{"formula": "SrZn2O3", "sg": "No. 31", "case": "temperature: 300", "xc": "r2SCAN meta-GGA", "maximum directional lattice thermal conductivity at 300 K from the Boltzmann transport equation with r2SCAN [W/m·K]": 7.81, "Tr(κL)/3 of the isotopically pure material at 300 K (BTE, r2SCAN functional) [W/m·K]": 6.37, "Γ_4ph/Γ_total of heat-carrying phonons at 300 K (r2SCAN, BTE) [%]": 10.4, "r2SCAN BTE mean free path Λ50 at 50% thermal conductivity accumulation at 300 K [nm]": 28.4, "r2SCAN phonon thermal conductivity in the a direction at 300 K from Boltzmann transport theory [W/m·K]": 7.81, "lattice contribution to the thermal conductivity along b at 300 K (Boltzmann transport, r2SCAN meta-GGA) [W/m·K]": 5.40}